DFT results

r2SCAN+rVV10//rev-vdW-DF2 gives the reaction Cu(cyclo[CCH2CH2CHCHCH2CH2CH])* → Cu* + cyclo[CCH2CH2CHCHCH2CH2CH]* on Al-terminated θ-CuAl2(001) (remark: the same calculation in rev-vdW-DF2 missed its lab check; the surface itself rearranges; the saddle has no imaginary mode on a rigid slab) a forward activation barrier from the adsorbed reactant of 0.67 eV.
rev-vdW-DF2 predicts that the dissociation of adsorbed WOI into adsorbed WI and O on W(110) (remark: this method missed its lab check) has a forward activation barrier from the adsorbed reactant of 0.81 eV.
rev-vdW-DF2 predicts that the reaction SiHF3* → SiHF2* + F* on Si-terminated CoSi2(111) (remark: this method missed its lab check) has a forward activation barrier from the adsorbed reactant of 0.94 eV and an energy of the activated complex relative to the reactant in the gas phase of 0.74 eV.
RPBE//rev-vdW-DF2 gives SiHCl2(a) → SiCl2(a) + H(a) on the Si-terminated (111) face of NiSi2 a forward activation barrier from the adsorbed reactant of 0.92 eV.
optB88-vdW//rev-vdW-DF2 gives the formation of SiN(C(CH3)(NCH(CH3)2))(CH(CH3)2) and atomic hydrogen from SiHN(C(CH3)(NCH(CH3)2))(CH(CH3)2) on Ni-terminated δ-Ni2Si(100) (all species adsorbed, axes b < a < c) (remark: the same calculation in rev-vdW-DF2 missed its lab check; the surface itself rearranges) a forward activation barrier from the adsorbed reactant of 0.00 eV.
optB88-vdW//rev-vdW-DF2 gives the reaction Rh(acac)(cod)* → Rh(acac)* + cod* on Rh(111) precovered with 2.5 CH3 per nm² (1.57 nm² cell, acac: acetylacetonate, cod: 1,5-cyclooctadiene) (remark: the same calculation in rev-vdW-DF2 missed its lab check on clean surfaces' barriers; the layer rearranges into a higher form than its reference, and a lower one may exist; the search may have missed a lower arrangement of the layer; DFT didn't follow the whole path) a forward activation barrier from the adsorbed reactant of 1.57 eV.
optB88-vdW//rev-vdW-DF2 gives the reaction SiHOCH(CH3)2* → SiOCH(CH3)2* + H* on Si-terminated C54-TiSi2(111) (remark: the same calculation in rev-vdW-DF2 missed its lab check) a forward activation barrier from the adsorbed reactant of 0.68 eV.
r2SCAN+rVV10//rev-vdW-DF2 predicts that the reaction step c-C5H5* → CHCHCHCHCH* over Ir(111) (remark: the same calculation in rev-vdW-DF2 missed its lab check) has a forward activation barrier from the adsorbed reactant of 1.17 eV.